| crystal | case | method | remark | total gold spin population [electrons] | total selenium spin population [electrons] | total silicon spin population [electrons] |
|---|---|---|---|---|---|---|
| silicon | substitutional Au impurity complexed with a substitutional Se impurity, +1 charge state, spin-1, near-C_3v symmetry | DD-PBE0 on HSE06 geometries | the ground state is unsure | 0.35 | 0.02 | 1.63 |